{"formula": "Sc4PdZnGa2", "case": "(11-20) film, about 9 Å thick ({110} on the underlying cubic axes)", "xc": "HSE", "calculated band-gap energy [eV]": 0.00}